Calculated properties

At the LAK with a full core hole on r²SCAN geometries level, an O atom (neighbours Ga at 1.84 Å (which has 4 O), Zn at 1.98 Å (4 O), In at 2.11 Å (5 O); 3.14 Å from the defect) at an O vacancy (charge +2; the missing O was bonded to 2 In and 1 Ga; nearest metals In at 2.2 Å, Ga at 2.3 Å, Zn at 2.8 Å and In at 3.3 Å) in amorphous InGaZnO4 of low density (4.75 g/cm³) (remark: such values missed their lab check; a learned potential made the glass; includes a lasting rearrangement of the glass) shows an E_onset(with defect) − E_onset(without defect) for the same atom's O K-edge absorption of 0.06 eV and a change in oxygen K-edge X-ray absorption centroid energy from that of the same atom without the defect of -0.37 eV.

According to r²SCAN with a full core hole, an O atom (of a hydroxyl; neighbours Zn at 1.94 Å (which has 4 O), Ga at 1.96 Å (5 O), Zn at 2.23 Å (5 O); H at 0.978 Å; 0.98 Å from the defect) at interstitial H (charge +1; as a hydroxyl; nearest metals Ga at 2.3 Å, Zn at 2.4 Å, Ga at 2.5 Å, Zn at 2.7 Å and Ga at 2.9 Å) in amorphous In-Ga-Zn-O (In:Ga:Zn = 1:2:1) (remark: such values missed their lab check; a learned potential made the glass) has an E_onset(with defect) − E_onset(without defect) for the same atom's O K-edge absorption of 2.04 eV and a change in oxygen K-edge X-ray absorption centroid energy from that of the same atom without the defect of 0.89 eV.

According to r²SCAN with a full core hole, an O atom (neighbours Ga at 1.87 Å (which has 4 O), Zn at 1.88 Å (3 O), Zn at 1.91 Å (4 O); 2.86 Å from the defect) at an O vacancy (charge +2; the missing O was bonded to 2 In and 2 Zn; nearest metals In at 2.4 Å, Zn at 2.5 Å, Zn at 2.5 Å, In at 2.7 Å and Zn at 3.0 Å) in amorphous In-Ga-Zn-O (In:Ga:Zn = 5:1:3) (remark: such values missed their lab check; a learned potential made the glass) has an E_onset(with defect) − E_onset(without defect) for the same atom's O K-edge absorption of -0.11 eV and a change in oxygen K-edge X-ray absorption centroid energy from that of the same atom without the defect of 0.03 eV.

At the LAK with a full core hole on r²SCAN geometries level, an O atom (neighbours Ga at 1.89 Å (which has 4 O), Zn at 2.17 Å (4 O), In at 2.18 Å (5 O), In at 2.32 Å (5 O); 2.42 Å from the defect) at an O vacancy (charge +2; the missing O was bonded to 2 In, 1 Ga and 1 Zn; nearest metals Zn at 1.9 Å, In at 2.3 Å, In at 2.5 Å, Ga at 2.5 Å and Ga at 3.6 Å) in amorphous In-Ga-Zn-O (In:Ga:Zn = 10:1:1) (remark: such values missed their lab check; a learned potential made the glass) shows an E_onset(with defect) − E_onset(without defect) for the same atom's O K-edge absorption of 0.00 eV and a change in oxygen K-edge X-ray absorption centroid energy from that of the same atom without the defect of -0.34 eV.

According to r²SCAN with a full core hole, an O atom (neighbours Ga at 1.90 Å (which has 6 O), Zn at 1.96 Å (5 O), In at 2.02 Å (5 O); 3.18 Å from the defect) at an O vacancy (charge +2; the missing O was bonded to 3 In and 1 Zn; nearest metals In at 2.4 Å, In at 2.6 Å, Zn at 2.6 Å, In at 2.7 Å and In at 3.3 Å) in amorphous In-Ga-Zn oxide (In:Ga:Zn = 4:1:1) (remark: such values missed their lab check; a learned potential made the glass) has an E_onset(with defect) − E_onset(without defect) for the same atom's O K-edge absorption of -0.70 eV and a change in oxygen K-edge X-ray absorption centroid energy from that of the same atom without the defect of 0.75 eV.

At the r²SCAN with half a core hole level, an O atom (neighbours Ga at 1.86 Å (which has 4 O), Zn at 1.99 Å (4 O), Zn at 2.00 Å (5 O), In at 2.42 Å (6 O); 2.08 Å from the defect) at an O vacancy (charge +2; the missing O was bonded to 2 In and 2 Zn; nearest metals Zn at 2.3 Å, In at 2.4 Å, Zn at 2.5 Å, In at 2.6 Å and Zn at 3.0 Å) in amorphous In-Ga-Zn-O (In:Ga:Zn = 5:1:6) (remark: such values missed their lab check; a learned potential made the glass) shows an E_onset(with defect) − E_onset(without defect) for the same atom's O K-edge absorption of -0.04 eV and a change in oxygen K-edge X-ray absorption centroid energy from that of the same atom without the defect of 0.10 eV.